Calculated properties

When D019 Ti₃Sn (P6₃/mmc) is calculated with optB88-vdW, the DOS within ~0.2 eV of E_F is 1.143 states/eV per atom.

We ran AM05 on SrRu₂SiP (I4mm) and found that its DOS within ~0.2 eV of E_F is 0.453 states/eV per atom.

When CaAgInSi₂ (I-4m2) is calculated with rev-vdW-DF2 (remark: doubtful), the DOS within ~0.2 eV of E_F is 0.437 states/eV per atom.

We ran HSE on CrMn₂Ga (Fm-3m) (remark: doubtful) and found that its DOS within ~0.2 eV of E_F is 0.281 states/eV per atom, its degree of spin polarisation around E_F is -11.93 % and its highest spin magnetic moment among all atomic sites is 4.127 μB.

We ran LDA on Rb4PbP2 (R-3m) and found that its DOS within ~0.2 eV of E_F is 1.273 states/eV per atom, its Hill-averaged shear modulus G_H is 5.86 GPa, its modulus of elasticity (Hill average) is 15.61 GPa, its second-order elastic constant C11 is 29.59 GPa, its second-order elastic constant C12 is 13.84 GPa and its second-order elastic constant C13 is 11.33 GPa.

We ran HSE on TaNb₂W₃ (P4/mmm) and found that its DOS within ~0.2 eV of E_F is 0.641 states/eV per atom.

We ran HISS+SOC on TiRu₂ (Fd-3m) and found that its DOS within ~0.2 eV of E_F is 0.787 states/eV per atom, its Hill-averaged shear modulus G_H is 34.89 GPa, its modulus of elasticity (Hill average) is 100.2 GPa, its second-order elastic constant C11 is 298.3 GPa, its second-order elastic constant C12 is 245.5 GPa and its second-order elastic constant C44 is 42.05 GPa.

When BaMgAu (P4/nmm) is calculated with v2-sregTM, the DOS within ~0.2 eV of E_F is 0.729 states/eV per atom.

We ran LDA (VWN) on NiGaSn (F-43m) and found that its DOS within ~0.2 eV of E_F is 0.368 states/eV per atom and its mean Fermi velocity ⟨v_F⟩ is 8.947 10⁵ m/s.

When SrMo2Si2C (P4/mmm) is calculated with vdW-DF3-opt1, the DOS within ~0.2 eV of E_F is 0.484 states/eV per atom.

When HfVSi (P4/nmm) is calculated with SCAN, the DOS within ~0.2 eV of E_F is 0.436 states/eV per atom.

When CaLaCoCu (Amm2) is calculated with GGA-PBEsol, the DOS within ~0.2 eV of E_F is 0.748 states/eV per atom, the Hill-averaged shear modulus G_H is 21.54 GPa, the modulus of elasticity (Hill average) is 56.64 GPa, the Poisson's ratio (Hill) is 0.315, the longitudinal sound speed in the polycrystalline material is 3.713 km/s and the speed of sound (shear waves, polycrystal) is 1.930 km/s.

We ran r²SCAN on LaScRh (P4/nmm) and found that its DOS within ~0.2 eV of E_F is 1.116 states/eV per atom, its polarization-averaged intraband plasma energy is 4.056 eV, its in-plane Drude plasma frequency is 3.624 eV, its unscreened plasma frequency along c is 4.806 eV, its ρ_0λ averaged over transport directions is 11.14 10⁻¹⁶ Ω m² and its resistivity–mean free path product in the basal plane is 12.69 10⁻¹⁶ Ω m².

We ran GGA-PBEsol on Sn₂Si₂Ge (R3m) (uniaxially strained by -1.6% along [0001]) and found that its DOS within ~0.2 eV of E_F is 0.054 states/eV per atom, its energy relative to the unstrained structure is 2.498 meV atom⁻¹ and its axial stress under uniaxial loading (tensile positive) is -1.922 GPa.

We ran LAK on Ga2PN (P4/mmm) (+2.4% biaxial strain in the (001) plane) and found that its DOS within ~0.2 eV of E_F is 0.457 states/eV per atom, its mean Fermi velocity ⟨v_F⟩ is 4.484 10⁵ m/s and its mean in-plane normal stress in the tension-positive convention is 4.745 GPa.

When β-MgAgSb is calculated with WC, the DOS within ~0.2 eV of E_F is 0.139 states/eV per atom.